Calculated properties

Nb2Cd3Sb3P (space group R3m) | DFT (PBEsol) | DOS within ~0.4 eV of EF 0.625 states/eV per atom
HfTaNb4N6 (space group Pm), P substituting for N (next to 1 Hf, 3 Nb and 2 Ta), 1 in 12 | DFT (PBE) | DOS within ~0.4 eV of EF 0.306 states/eV per atom